Simulation summary

| Formula | Symmetry | Theory | Compression modulus [GPa] |
|---|---|---|---|
| Ba12P5N2 | C2/m | r2SCAN+rVV10 | 31 |
| W2Zn9Ga3 | P-3m1 | r²SCAN | 121 |
| NiPuF6 | R-3 | r2SCAN+U | 22 |
| Co4Ni3 | P6_3/m | r²SCAN | 224 |
| Co21In2B6 | Fm-3m | r²SCAN | 202 |
| Ti3TaIn2C2 | P3m1 | r²SCAN | 151 |
| LaY3 | P63/mmc | r²SCAN | 36 |
| Hf2ZrSi2 | P4/mbm | r²SCAN | 144 |
| NbSeO5 | P1 | r2SCAN+rVV10 | 45 |
| Mn3O5 | P-1 | r2SCAN+U | 160 |
| Ba3NiRuSbO9 | P-3m1 | r2SCAN+U | 120 |
| MoO2 | Fm-3m | r2SCAN+U | 289 |
| Tm3PbC | Pm-3m | r²SCAN | 90 |
| RhAuZn | P6_3/mmc | r²SCAN | 173 |
| V2O2(CN2) | P-3m1 | r²SCAN | 181 |
| SrTi11O20 | P-1 | r2SCAN+U | 152 |
| Sc3In3TiS8 | R-3m | r²SCAN | 44 |
| trithallium phosphate | P6_3 | r²SCAN | 14 |
| Ca2Ga2Se2S3 | P-3m1 | r2SCAN+rVV10 | 39 |
| Ag4AuO4 | I4/m | r²SCAN | 96 |
| GaAl2N3 | Cc | r²SCAN | 206 |
| LaInMo2O8 | P-3m1 | r2SCAN+U | 30 |
| Y2Pd3AuGa4 | P-4m2 | r²SCAN | 115 |
| Sr2Ag7Ga | P-4m2 | r²SCAN | 57 |